compound & symmetry & method & calculated band gap with spin-orbit coupling [eV] \\
\hline
Ni6ZnSn & P-6m2, no. 187 & r2SCAN & 0.00 \\
Mg2Pd3Sn & P-3m1, no. 164 & r2SCAN & 0.00 \\
Y3Mg3Rh2Ir & P-62m, no. 189 & r2SCAN & 0.00 \\
Pd2TeSe6 & P-31m, no. 162 & HSE06 & 0.00 \\
Sb3Te & R-3m & r2SCAN+rVV10 & 0.00 \\
Sc8GaTe3 & Pm, no. 6 & r2SCAN & 0.00 \\
CaPtP2 & P2/m, no. 10 & HSE06 & 0.00 \\
La2ZnBi4 & P-4m2, no. 115 & r2SCAN+rVV10 & 0.00 \\
Cs3LiPu2Br9 & P-3m1, no. 164 & r2SCAN+rVV10 & 0.00 \\
YbAu2In4 & P2_1/m, no. 11 & r2SCAN & 0.00 \\
Zr4IrCu & Cmmm & r2SCAN & 0.00 \\
Hf6IrBi2 & P-62m, no. 189 & r2SCAN & 0.00 \\
Na2LiAu3 & P6_3/mmc, no. 194 & r2SCAN & 0.00 \\
SrHfRh2 & P4/mmm, no. 123 & r2SCAN & 0.00 \\
Ta4MoSe9S & R3m, no. 160 & r2SCAN+rVV10 & 0.00 \\
Sn3IrS8 & R-3m & r2SCAN+rVV10 & 0.00 \\